1. InGaZnO4 (R3m) with Pb on 25% of the Zn sites (3.1×10²¹ cm⁻³), crystal with Ga and Zn in separate layers, periodic array of neutral dopants, at the undoped r2SCAN lattice, site symmetry m, no spin-orbit coupling: HSE06 on r2SCAN geometries (remark: not checked against measurements; the host is distorted throughout the cell) calculated mean energy of the Pb s level in the gap above the valence band edge 2.11 eV, calculated lower bound of the Pb s defect band in the gap, referenced to the VB edge 2.00 eV, calculated upper edge of the Pb s impurity band in the gap, above the VBM 2.27 eV, filling of the Pb s level in the gap 100 %, share on Pb of the Pb s level in the gap 33 %